- hydroxylated (111) surface of bixbyite-type In2O3, bearing 3.4 bridging OH groups per square nanometre, reaction O-H* + In(EtCp) → O-In* + EtCpH (first ligand exchange), 1.78 nm² slab cell: r2SCAN+rVV10 R(H-C) in the transition-state geometry, new bond 1.27 Å, R(In-O) in the transition-state geometry, new bond 2.14 Å, d(O–H) at the TS (bond cleaved) 1.42 Å, TS bond length r(In–C), shortest of 5 bonds broken in the reaction 2.88 Å, length of the longest of 5 scissile In–C bonds in the TS geometry 3.60 Å, lower bound on the imaginary frequency of the transition state 724 cm^-1